Computed values

tetragonal LaRhC2 [P4_1], Pd substitutional on Rh (Pd_Rh), 1 in every 8 substituted
functional: DFT (PBEsol)
substitution energy: 0.5 eV

CsBe2I5 [C2], Te substituting for I (site 1 of 3), 1 in 20
functional: PET-OMat-S (machine-learned potential)
substitution energy: 1.6 eV

KTaO3 [Pm-3m], Co substituting for Ta, 1 in 8
functional: r2SCAN meta-GGA
substitution energy: 10.6 eV

orthorhombic Ta7Nb5 [Cmmm], Zr substitutional on Nb (Zr_Nb) (site 3 of 3), 1 in every 10 substituted
functional: PET-MAD-S 1.6 (machine-learned potential)
substitution energy: 0.3 eV